DFT results

Calculations on LiUF4 [C2/c] with r²SCAN+U yield a nearest neighbours (Li–F) of 1.89 Å and a nearest neighbours (U–F) of 2.40 Å.
Calculations on Sr2TiO3F2 [P4/nmm] with r²SCAN yield an electrons per atom (filled shells, Ti 3d) of 2.0, a band centre from the valence band top (filled shells, Ti 3d) of -3.26 eV, an electrons per atom (filled shells, O 2p) of 5.0, a band centre from the valence band top (filled shells, O 2p) of -2.45 eV, an electrons per atom (filled shells, F 2p) of 5.8 and a band centre from the valence band top (filled shells, F 2p) of -3.97 eV.
With r²SCAN, we obtain for Hf2RuSi2 [Immm] an interband ε2 (0.5 eV) of 46, an interband ε2 (0.75 eV) of 41, an interband ε2 (1 eV) of 36, an interband ε2 (1.25 eV) of 40, an interband ε2 (1.5 eV) of 29 and an interband ε2 (2 eV) of 18.
Calculations on C14H12CoN4O5 [C2/m] with r²SCAN+rVV10 yield a volume of 9.8 Å³/atom.
Calculations on Y3Ru [Cmcm] with r²SCAN yield an interband ε2 (3 eV) of 15 and an interband ε2 (5 eV) of 4.9.
Calculations on Hf2ZrFe3 [P4/mmm] with r²SCAN yield a nearest neighbours (Hf–Fe) of 2.72 Å and a nearest neighbours (Zr–Fe) of 2.74 Å.
With r²SCAN, we obtain for TiTaFe2 [Fm-3m] a reflectance (450 nm) of 53 %, a reflectance (550 nm) of 52 %, a reflectance (633 nm) of 56 % and a reflectance (650 nm) of 56 %.
With r²SCAN+U+rVV10, we obtain for molybdenum trichloride (MoCl3) [P-31c] a mean electron mass of 17.00 m_e.
With r²SCAN+U, we obtain for V4O7 [P-1] an electron mass (at 14° from c) of 1.8 m_e, an electron mass (at 20° from a) of 2.8 m_e and an electron mass (at 23° from the normal to the ac plane) of 18 m_e.
With r²SCAN, we obtain for BaMn2Ge2 [I4/mmm] a net moment of 0.00 μB/atom.
With r²SCAN, we obtain for TaNi6Zn5 [Cmmm] a nearest neighbours (Ni–Zn) of 2.48 Å and a nearest neighbours (Ta–Ni) of 2.53 Å.
With r²SCAN, we obtain for CaNiIr2Ga4 [R-3m] a nearest neighbours (Ni–Ga) of 2.51 Å, a nearest neighbours (Ir–Ga) of 2.54 Å and a nearest neighbours (Ca–Ga) of 3.06 Å.
Calculations on Hf2Ni2Cu3 [C2/m] with r²SCAN yield a reflectance (450 nm) of 52 %, a reflectance (550 nm) of 54 %, a reflectance (633 nm) of 55 % and a reflectance (650 nm) of 55 %.
Calculations on Cu2Ti3V(PO4)6 [P1] with r²SCAN+U yield a site moments (V) of 1.43 μB.
Calculations on Ca2YNi4Ga2 [C2/m] with r²SCAN yield an electrons per atom (filled shells, Ga 4p) of 2.8 and a band centre from the Fermi level (filled shells, Ga 4p) of -2.78 eV.
Calculations on VRh2Cu [P4/mmm] with r²SCAN yield a permittivity at 633 nm (ε1) of -5.5 and a permittivity at 633 nm (ε2) of 50.
Calculations on NbW8 [I4/mmm] with r²SCAN yield an interband ε2 (3 eV) of 20 and an interband ε2 (5 eV) of 21.
With r²SCAN, we obtain for Nb6Mo5Mn [Immm] a log moment slope with log volume of 2.59 and a hydrostatic bulk modulus of 188 GPa.
With r²SCAN+U, we obtain for KInUCl6 [P-31c] an energy above hull of 73 meV/atom and a density of 3.20 g/cm³.
With r²SCAN+U+rVV10 shifted to the HSE06 gap, we obtain for Cs3Mo2Cl9 [P6_3/mmc] a refractive index at 589 nm (across c) of 1.89 and a refractive index at 589 nm (along c) of 1.92.
With r²SCAN, we obtain for Pt3Cu2Au [P-3m1] an interband ε2 (3 eV) of 10 and an interband ε2 (5 eV) of 5.0.
Calculations on Sc3MgPt2 [P4/mmm] with r²SCAN yield an interband ε2 (3 eV) of 5.1 and an interband ε2 (5 eV) of 12.
Calculations on GaSF [P3m1] with r²SCAN+rVV10 shifted to the HSE06 gap yield a refractive index at long wavelengths of 1.98, an electronic permittivity of 3.90, a refractive index at 589 nm of 2.03, a birefringence at long wavelengths of 0.276, a birefringence at 589 nm of 0.315 and a Abbe number of 24.
Calculations on C9H7N7 [Pc] with r²SCAN+rVV10 yield a mean Bader basin volume (C) of 9.4 Å³, a mean Bader basin volume (H) of 5.0 Å³ and a mean Bader basin volume (N) of 13.6 Å³.
Calculations on Pd5CuAl4 [P4/mmm] with r²SCAN yield a width of hyperbolic range of 0.00 eV and a mean interband ε2 from 800 to 2500 nm of 17.
Calculations on CaHf15O31 [P1] with r²SCAN shifted to the HSE06 gap yield a refractive index at 589 nm (at 36° from b) of 2.04, a refractive index at 589 nm (at 40° from c) of 2.09 and a refractive index at 589 nm (at 51° from c) of 2.10.
With r²SCAN+rVV10 shifted to the HSE06 gap, we obtain for BiAlSe3 [Ama2] a refractive index at 589 nm (along a) of 3.32, a refractive index at 589 nm (along b) of 3.26 and a refractive index at 589 nm (along c) of 3.30.
With r²SCAN, we obtain for La6Zn5 [Immm] a width of hyperbolic range of 0.00 eV and a mean interband ε2 from 800 to 2500 nm of 36.
Calculations on SrCa6Ag2 [C2/m] with r²SCAN yield an elastic constant (C11) of 32.3 GPa, an elastic constant (C12) of 18.1 GPa, an elastic constant (C13) of 14.7 GPa, an elastic constant (C22) of 32.5 GPa, an elastic constant (C23) of 19.3 GPa and an elastic constant (C33) of 25.2 GPa.
With r²SCAN+rVV10, we obtain for Cs2KBP2 [C2/m] a volume of 34.6 Å³/atom.
Calculations on SrPd5In7 [Imm2] with r²SCAN yield an interband ε2 (0.5 eV) of 101, an interband ε2 (0.75 eV) of 74, an interband ε2 (1 eV) of 48, an interband ε2 (1.25 eV) of 30, an interband ε2 (1.5 eV) of 24 and an interband ε2 (2 eV) of 15.
Calculations on Pa2SeCl8 [C2/m] with r²SCAN with spin–orbit coupling yield a valence spin splitting of 0.00 meV, a valence spin splitting coefficient α of 0.00 eV Å, a conduction spin splitting of 0.00 meV and a conduction spin splitting coefficient α of 0.00 eV Å.